Task: estimate the r2SCAN+rVV10 result for MgSO3·5H2O (space group P1, triclinic) (species: H2O, start: crystal).
Answer: maximum mass loss as H2O 46.3 %